DD-PBE0 on HSE06 geometries predicts that a pair made of a titanium-for-silicon substitution and an oxygen-for-carbon substitution (Ti_Si–O_C) in 4H-silicon carbide (4H polytype, charge -1, spin 1/2, on the hexagonal site of C and the quasi-cubic site of Si, about Cs symmetry, nucleus: Si with 3 C at 1.88 to 1.93 Å and 1 Ti at 2.61 Å, 2.61 Å from the atom with the most spin) (remark: the isotropic part lacks core polarization) has an A_iso(²⁹Si) of 69.2 MHz and a ²⁹Si anisotropic hyperfine parameter b (with A∥ = a + 2b) of 4.75 MHz.

r²SCAN on HSE06 geometries gives a manganese-for-silicon substitution (Mn_Si) in sinoite (disilicon dinitride oxide) (charge +1, spin 1, about C1 symmetry, nucleus: Si with 1 O at 1.61 Å and 3 N at 1.71 to 1.77 Å, 3.07 Å from the atom with the most spin, mean of 2 alike) (remark: the isotropic part lacks core polarization) an A_iso(²⁹Si) of -9.77 MHz and a ²⁹Si anisotropic hyperfine parameter b (with A∥ = a + 2b) of -1.17 MHz.

HSE06 predicts that Al on Si's site next to Te on Si's site in diamond cubic Si in Fd-3m (charge 0, spin 1/2, about C3v symmetry, nucleus: Si with 4 Si at 2.36 Å, 4.26 Å from the atom with the most spin, mean of 3 alike) (remark: the cell is far too small for this state; rough, as it's sensitive to the k-mesh; the isotropic part lacks core polarization) has an A_iso(²⁹Si) of -13.2 MHz and a ²⁹Si anisotropic hyperfine parameter b (with A∥ = a + 2b) of 0.10 MHz.

PBEsol on HSE06 geometries predicts that zinc at an interstitial site (Znᵢ) in zincblende Si₀.₅Ge₀.₅ in F-43m, #216 (an ordered alloy, charge +1, spin 1/2, about Td symmetry, nucleus: Si with 4 Ge at 2.40 Å, 9.91 Å from the atom with the most spin, mean of 12 alike) (remark: another electronic state than HSE06's; not a gapped ground state in this method; the isotropic part lacks core polarization) has an A_iso(²⁹Si) of 0.09 MHz and a ²⁹Si anisotropic hyperfine parameter b (with A∥ = a + 2b) of 0.01 MHz.

HSE06 predicts that a pair made of a silicon-on-nitrogen antisite and a germanium-for-silicon substitution (Si_N–Ge_Si) in β-silicon nitride in P6₃/m, #176 (charge +2, spin 1/2, on the N site with 3 Si at a mean 1.74 Å, about Cs symmetry, nucleus: Si with 4 N at 1.73 to 1.74 Å, 4.81 Å from the atom with the most spin, mean of 2 alike) (remark: the isotropic part lacks core polarization) has an A_iso(²⁹Si) of -15.0 MHz and a ²⁹Si anisotropic hyperfine parameter b (with A∥ = a + 2b) of -1.35 MHz.

HSE06 gives S on O's site next to interstitial O in α-quartz SiO2 in P3221 (charge -1, spin 1/2, about C1 symmetry, nucleus: Si with 4 O at 1.64 to 1.77 Å and 1 S at 2.09 Å, 2.09 Å from the atom with the most spin) (remark: this charge is never the stable one; the isotropic part lacks core polarization) an A_iso(²⁹Si) of 14.1 MHz and a ²⁹Si anisotropic hyperfine parameter b (with A∥ = a + 2b) of -0.95 MHz.

HSE06 predicts that Si on Hf's site next to a vacancy of Hf in HfSiO4 in I41/amd (charge -1, spin 1/2, about C1 symmetry, nucleus: Si with 4 O at 1.61 to 1.70 Å, 1.7 Å from the atom with the most spin) (remark: the isotropic part lacks core polarization) has an A_iso(²⁹Si) of 32.7 MHz and a ²⁹Si anisotropic hyperfine parameter b (with A∥ = a + 2b) of -1.03 MHz.

r²SCAN on HSE06 geometries predicts that the silicon–vacancy pair (V_C–Si_C) in diamond (carbon) (charge -1, spin 1/2, about C2h symmetry, nucleus: Si with 6 C at 1.95 to 1.98 Å, part of the defect, 1.98 Å from the atom with the most spin) (remark: the isotropic part lacks core polarization) has an A_iso(²⁹Si) of 68.3 MHz and a ²⁹Si anisotropic hyperfine parameter b (with A∥ = a + 2b) of -2.44 MHz.

PBEsol on HSE06 geometries predicts that a pair made of a silicon-for-aluminum substitution and a magnesium-for-aluminum substitution (Si_Al–Mg_Al) in aluminum nitride (charge +1, spin 1/2, about C1 symmetry, nucleus: Si with 4 N at 1.74 to 1.79 Å, part of the defect, 3.78 Å from the atom with the most spin) (remark: the isotropic part lacks core polarization) has an A_iso(²⁹Si) of 1.03 MHz and a ²⁹Si anisotropic hyperfine parameter b (with A∥ = a + 2b) of -0.15 MHz.